Computed values

formula & symmetry & system & functional & remark & surface formation energy [J/m²] \\
\hline
CsHf3ZrN5 & P63mc & (0001) surface & r²SCAN+rVV10 & - & 0.2 \\
LuRu$_2$Ta$_7$ (001) & No. 123 & differently terminated & r2SCAN meta-GGA & - & 2.2 \\
Cl$_8$IrPt (111) & No. 21 & - & r²SCAN+rVV10 & may be polar & 0.3 \\
InPPt$_5$ (112) & No. 123 & - & r2SCAN meta-GGA & - & 1.4 \\
As$_4$S$_4$Se$_2$Ti$_3$ (0001) & No. 164 & - & r2SCAN meta-GGA & - & 0.0 \\
inverse perovskite Ce$_3$InN (111) & - & - & DFT (PBE) & - & 1.1 \\
B$_2$K$_3$Nb$_3$O$_{12}$ (0001) & No. 157 & - & r²SCAN+rVV10 & - & 0.8 \\
La3InC & Pm-3m & (111) surface & DFT (PBE) & perhaps lowered by a distortion & 0.8 \\
Au$_3$Ga$_4$Zn$_3$ (110) & No. 229 & - & r²SCAN+rVV10 & - & 1.1 \\
OsRe (011) & No. 51 & - & DFT (PBE) & - & 3.2 \\
B2 AlIr (211) & - & - & DFT (PBE) & - & 2.1 \\
Cs4LiSiO4 & P-1 & (1-10) surface & DFT (PBE) & - & 0.1 \\